According to rev-vdW-DF2//r2SCAN+rVV10, the reaction Hf(NMe2)4 → HfC8H24N4* (in which the surface's N-Si bond parts; Hf(NMe2)4 = tetrakis(dimethylamido)hafnium) on amorphous Si<sub>3</sub>N<sub>4</sub> with 4.3 NH<sub>2</sub> and 4.3 NH per 100 Å² of surface (1.16 nm² cell) (remark: r2SCAN+rVV10 missed its lab check on barriers; its edge-sharing tetrahedra may be unusually reactive; one patch of a glass that a learned potential made; the slab has a lower form) has a transition-state energy (relative to the separated reactants) of 0.30 eV.
According to r2SCAN+rVV10, the reaction Ru(EtCp)2 → C14H17Ru* + H* (by C-H scission, on the surface's metal atoms; Ru(EtCp)2 = bis(ethylcyclopentadienyl)ruthenium) at a full inhibitor layer of butanethiol (bound by BuSH → C4H9S* + ½ H2; 5.6 per nm²), less one molecule per cell, on clean TiN(100) surface (1.78 nm² cell) (remark: not checked against measurements; from a constrained structure, not a true saddle; the inhibitors move aside, over an unknown barrier; the reference layer relaxed to a lower form) has a transition-state energy (relative to the separated reactants) of 2.32 eV, an activation barrier (from the adsorbed state) of 2.94 eV and a shift of the transition-state energy by the inhibitor (inhibited less uninhibited surface, each at its best site) of 1.99 eV.
At the rev-vdW-DF2//r2SCAN+rVV10 level, the reaction O-H* + Hf(MeCp)2Me(OMe) → O-Hf(MeCp)2Me* + MeOH (Hf(MeCp)2Me(OMe) = methoxo(methyl)bis(methylcyclopentadienyl)hafnium) at a full inhibitor layer of trimethoxy(propyl)silane (bound by Si(nPr)(OMe)3 + H* → SiC5H13O2* + CH4O; 2.8 per nm²), less one molecule per cell, on amorphous SiO2 with 4.1 OH per nm² (1.45 nm² cell) (remark: not checked against measurements; one patch of a glass that a learned potential made; the slab has a lower form) shows a transition-state energy (relative to the separated reactants) of 0.20 eV, an activation barrier (from the adsorbed state) of 0.97 eV, a shift of the transition-state energy by the inhibitor (inhibited less uninhibited surface, each at its best site) of 0.92 eV and a reaction energy (from the separated reactants to the separated products) of 0.16 eV.
According to ωB97M-V//r2SCAN+rVV10, the reaction Ru(tmm)(CO)3 → Ru(tmm)(CO)2* + CO (Ru(tmm)(CO)3 = tricarbonyl(trimethylenemethane)ruthenium) at a full inhibitor layer of (dimethylamino)trimethylsilane (bound by SiMe3(NMe2) + H* → SiC3H9* + C2H7N; 2.7 per nm²), less one molecule per cell, on amorphous Al<sub>2</sub>O<sub>3</sub> surface bearing 7.2 OH groups per nm² (1.11 nm² cell) (remark: not checked against measurements; one patch of a glass that a learned potential made; the slab has a lower form) has a transition-state energy (relative to the separated reactants) of 0.65 eV, an activation barrier (from the adsorbed state) of 1.50 eV, a shift of the transition-state energy by the inhibitor (inhibited less uninhibited surface, each at its best site) of -0.05 eV, a reaction energy (from the separated reactants to the adsorbed products) of 0.51 eV and a reaction energy (from the separated reactants to the separated products) of 0.64 eV.
At the ωB97M-V//r2SCAN+rVV10 level, the reaction Hf(NMe2)4 → HfC8H24N4(H)* (in which the surface's O-H bond parts, with what it took from the surface in brackets; Hf(NMe2)4 = tetrakis(dimethylamido)hafnium) at a full inhibitor layer of bis(dimethylamino)dimethylsilane (bound by SiMe2(NMe2)2 + H* → SiC4H12N* + C2H7N; 1.7 per nm²) on amorphous HfO<sub>2</sub> surface bearing 6.7 OH groups per nm² (1.19 nm² cell) (remark: not checked against measurements; one patch of a glass that a learned potential made) shows a transition-state energy (relative to the separated reactants) of -0.38 eV, an activation barrier (from the adsorbed state) of 0.67 eV and a shift of the transition-state energy by the inhibitor (inhibited less uninhibited surface, each at its best site) of 2.27 eV.
According to rev-vdW-DF2//r2SCAN+rVV10, the reaction Hf(NMe2)4 → C8H23HfN4* + H* (by C-H scission; Hf(NMe2)4 = tetrakis(dimethylamido)hafnium) at a full inhibitor layer of (dimethylamino)trimethylsilane (bound by SiMe3(NMe2) → SiC5H14N* + ½ H2; 2.0 per nm²), less one molecule per cell, on W(110) (clean surface) (1.48 nm² cell) (remark: not checked against measurements; an unconfirmed saddle) has a transition-state energy (relative to the separated reactants) of -1.47 eV, an activation barrier (from the adsorbed state) of 0.31 eV and a shift of the transition-state energy by the inhibitor (inhibited less uninhibited surface, each at its best site) of 1.57 eV.
At the rev-vdW-DF2//r2SCAN+rVV10 level, the reaction Hf(NMe2)4 → C8H23HfN4* + H* (by C-H scission; Hf(NMe2)4 = tetrakis(dimethylamido)hafnium) at a full inhibitor layer of trimethoxy(propyl)silane (bound by Si(nPr)(OMe)3 → SiC5H13O2* + CH2O* + ½ H2; 2.0 per nm²), less one molecule per cell, on bare Mo(110) (1.54 nm² cell) (remark: not checked against measurements) shows a transition-state energy (relative to the separated reactants) of -0.30 eV, an activation barrier (from the adsorbed state) of 0.29 eV, a shift of the transition-state energy by the inhibitor (inhibited less uninhibited surface, each at its best site) of 2.52 eV and a reaction energy (from the separated reactants to the adsorbed products) of -1.33 eV.
At the r2SCAN+rVV10 level, the reaction Ru(cymene)(chd) → C16H21Ru* + H* (by C-H scission; Ru(cymene)(chd) = (1,3-cyclohexadiene)(p-cymene)ruthenium) at a full inhibitor layer of bis(dimethylamino)dimethylsilane (bound by SiMe2(NMe2)2 → SiC6H17N2* + ½ H2; 1.9 per nm²), less one molecule per cell, on Ru(0001) (clean surface) (1.57 nm² cell) (remark: not checked against measurements; the top may be a constrained point on the way into the layer) shows a transition-state energy (relative to the separated reactants) of -0.37 eV and a shift of the transition-state energy by the inhibitor (inhibited less uninhibited surface, each at its best site) of 2.00 eV.
At the rev-vdW-DF2 on r2SCAN+rVV10 geometries level, the reaction Si-N + NH3 → Si-NH2 + H-N of one molecule with one Si-N bond in Si<sub>2</sub>N<sub>2</sub>O in non-crystalline form (at one 1.76 Å bond picked for a low transition state, with the attacked Si bonded to 2 O and 2 N, and the leaving N to 3 Si at angles of 116° and 130° to the bond) (remark: barely checked against measurements; a learned potential made the glass; probably about 0.2 eV too low, to judge by coupled cluster on molecules) shows a transition-state energy (relative to the free gas and the empty glass) of 0.64 eV and an activation barrier (from the molecule's lowest state beside the bond) of 0.61 eV.
According to optB88-vdW//r2SCAN+rVV10, the reaction Hf(OiPr)4 → Hf(OiPr)3* + OiPr* (Hf(OiPr)4 = tetraisopropoxohafnium) at a full inhibitor layer of acetylacetone (enol) (bound by Hacac → C5H7O2* + ½ H2; 2.7 per nm²), less one molecule per cell, on Cu(111) (clean surface) (1.48 nm² cell) (remark: not checked against measurements; from a constrained structure, not a true saddle; the inhibitors move aside, over an unknown barrier) has a transition-state energy (relative to the separated reactants) of -0.34 eV, an activation barrier (from the adsorbed state) of 0.84 eV and a shift of the transition-state energy by the inhibitor (inhibited less uninhibited surface, each at its best site) of 0.77 eV.
At the rev-vdW-DF2//r2SCAN+rVV10 level, the reaction [C2H5O]* + HfCl4 → Cl* + [C2H5O]HfCl3 at a full inhibitor layer of ethanol (bound by EtOH + OH* → C2H5O* + H2O; 5.6 per nm²), less one molecule per cell, on Cu<sub>2</sub>O(100) with 5.6 bridging OH/nm² (model of native copper oxide) (1.43 nm² cell) (remark: not checked against measurements; from a constrained structure, not a true saddle) shows a transition-state energy (relative to the separated reactants) of 0.16 eV and an activation barrier (from the adsorbed state) of 0.81 eV.